hybrid DFT (HSE06) gives Li₂IrCl₆ [Pnnm, no. 58] a sizes of the largest moments within atomic spheres (Ir) of 0.59 μB.